Calculated properties

TaMo7 (space group No. 166), Mo-site vanadium (site 2 of 4), substituted fraction x = 1/28 | r²SCAN | N(E) within ~0.4 eV of EF 0.481 states/eV per atom
SnSi6C (space group No. 156) | GGA-PBEsol (remark: doubtful) | N(E) within ~0.4 eV of EF 0.168 states/eV per atom
TaV2Mn3 (space group No. 123) | GGA-PBEsol | N(E) within ~0.4 eV of EF 0.512 states/eV per atom
RhPt2Bi4 (space group No. 12), neutral Bi antisite on the Rh site (Bi_Rh), calculated in a cell of 28 atoms | HSE | N(E) within ~0.4 eV of EF 0.411 states/eV per atom